Simulation summary

| Crystal | Space group | System | Theory | Remark | Result |
|---|---|---|---|---|---|
| KAgF3 | Pnma | (100) surface, 6.2 Å film | r2SCAN | - | mean distance to the nearest neighbour 2.161 Å; distance between the film's outermost nuclei 5.014 Å; shortest distance between two atoms 2.011 Å |
| CuPS | Pnma | (010) surface, 8.8 Å film | r2SCAN | - | mean distance to the nearest neighbour 2.146 Å; distance between the film's outermost nuclei 7.276 Å; shortest distance between two atoms 2.075 Å |
| BiLa2Rh2 | - | film, in (100) orientation,, ~8 Å thick, indexed on the ordered crystal's axes | PBEsol | doubtful | mean distance to the nearest neighbour 2.655 Å |
| Br6Mn2Pb | C2/m | ultrathin sheet, 2-layer | r2SCAN+D3(BJ) | - | mean distance to the nearest neighbour 2.722 Å; height between the outermost atoms 9.711 Å; mean spacing of the layers 6.356 Å |
| FeIr2Pd(11-20) surface | R-3m | slab thickness = 8.1 Å | PBEsol | - | mean distance to the nearest neighbour 2.539 Å; distance between the film's outermost nuclei 6.867 Å; shortest distance between two atoms 2.481 Å |
| FePTi(001) surface | Pnma | slab thickness = 10.1 Å | PBEsol | - | mean distance to the nearest neighbour 2.320 Å; distance between the film's outermost nuclei 8.950 Å; shortest distance between two atoms 2.222 Å |
| CaFe2PSi(100) surface | I4mm | slab thickness = 3.9 Å | PBEsol | - | mean distance to the nearest neighbour 2.356 Å; distance between the film's outermost nuclei 2.502 Å; shortest distance between two atoms 2.221 Å |
| Nb3S4 | P-3m1 | sheet, 2 layers | r2SCAN+D3(BJ) | - | mean distance to the nearest neighbour 2.484 Å; height between the outermost atoms 22.43 Å; mean spacing of the layers 12.68 Å |
| Pd4Te(010) surface | Fdd2 | slab thickness = 9.9 Å | PBEsol | - | mean distance to the nearest neighbour 2.645 Å; distance between the film's outermost nuclei 8.850 Å; shortest distance between two atoms 2.617 Å |
| VIr2Zn | P4/mmm | (110) surface, 9.9 Å film | r2SCAN | - | mean distance to the nearest neighbour 2.537 Å; distance between the film's outermost nuclei 8.373 Å; shortest distance between two atoms 2.430 Å |
| RhRu5(100) surface | C2/m | slab thickness = 12.3 Å | r2SCAN | - | mean distance to the nearest neighbour 2.584 Å; distance between the film's outermost nuclei 10.42 Å; shortest distance between two atoms 2.534 Å |
| CaHgBr2 | R-3m | (11-20) surface, 4.1 Å film | HSE06 | - | mean distance to the nearest neighbour 2.993 Å; distance between the film's outermost nuclei 2.872 Å; shortest distance between two atoms 2.757 Å |
| ordered K0.2Na0.8I(110) surface | I4/mmm | slab thickness = 9.8 Å | r2SCAN | - | mean distance to the nearest neighbour 3.188 Å; distance between the film's outermost nuclei 7.126 Å; shortest distance between two atoms 3.115 Å |
| HgZn4S3Te2 | Cm | (010) surface, 4.1 Å film | HSE06 | - | mean distance to the nearest neighbour 2.355 Å; distance between the film's outermost nuclei 3.402 Å; shortest distance between two atoms 2.261 Å |
| HfSe4Sn | P21/m | ultrathin sheet, 2-layer | HSE06+D3 | - | mean distance to the nearest neighbour 2.657 Å; height between the outermost atoms 9.658 Å; mean spacing of the layers 6.405 Å |
| Mg5ZnO6 | P-4m2 | (110) surface, 4.0 Å film | HSE06 | - | mean distance to the nearest neighbour 1.848 Å; distance between the film's outermost nuclei 1.897 Å; shortest distance between two atoms 1.793 Å |